DFT results

Fe [Fm-3m] by PET-OMat-S (machine-learned potential) → bulk elastic modulus 109 GPa [experiment: Fe (Im-3m): bulk modulus = 172 GPa (polycrystal, 298 K)]
body-centered cubic Nb by DFT-PBE → bulk elastic modulus 171 GPa [experiment: bulk modulus = 168 GPa (adiabatic)]